Computed values

## CCHCHCCHC* → CCHCHC* + CHC* on Rh(111) precovered with 3.0 I atoms/nm², periodic surface cell of 1.01 square nanometres
rev-vdW-DF2 results
remark: this method missed its lab check on clean surfaces' barriers
transition-state energy relative to the adsorbed reactant: 1.55 eV
transition-state energy relative to the separately adsorbed products: 1.46 eV
transition-state energy relative to that on the clean surface, both referenced to the gas phase: 0.61 eV